Sr2MgWO6 (I4/m), Mg vacancy | r2SCAN with HSE06 band edges (remark: further charges may be stable) | N_unpaired (q = +4): 0.00 | N_unpaired (q = +3): 1 | N_unpaired (q = +2): 0.00 | N_unpaired (q = -2): 0.00